According to HSE06 + Boltzmann transport with a constant relaxation time, Ti3AlC (space group Pm-3m) (r2SCAN structure) (remark: the same calculation in r2SCAN missed its lab check on Hall coefficients for a constant mean free path; the lattice has imaginary phonons at 295 K in one or more functionals) has a low-field Hall coefficient R_0 at T = 295 K of 2.04 ×10⁻¹⁰ m³/C.
According to one-shot HSE06 on r2SCAN+rVV10 orbitals and geometries, a free-standing (101) film of 8 cation layers cut from tetragonal (P42/nmc) Hf0.5Zr0.5O2 (indexed on a 3.6 × 3.6 × 5.2 Å cell, Hf and Zr in alternate planes, in-plane lattice relaxed, with areas as cut, bare) (remark: this method missed its lab check; the k-mesh can miss a band edge) has an ionization energy from the bulk VBM at the surface with the higher vacuum level of 8.54 eV and a bulk-referenced IP of the surface with the lower vacuum energy of 8.29 eV.